First-principles data

Calculations on neutral $\mathrm{V_{Rb}}$ in RbCrI$_{3}$ (space group P-1) (30-atom cell, from the pure elements) with PET-OMat-S (machine-learned potential) yield an E$_{f}$ of 2.11 eV. Calculations on the (10-10) surface plane of Sc$_{6}$RuGe$_{2}$ (space group P-62m) (12.5 Å film) with N12 yield a vacuum work function of 2.71 eV. With r2SCAN, we obtain for Na substituting for Zr in Zr2InN (space group P63/mmc) (1 in 16) a substitutional energy of 1.99 eV. With HSE06, we obtain for CsTlTeSe$_{2}$ (space group C2/m) (remark: doubtful: it includes the strain energy of another functional's geometry) a formation energy from the elements of -0.56 eV per atom.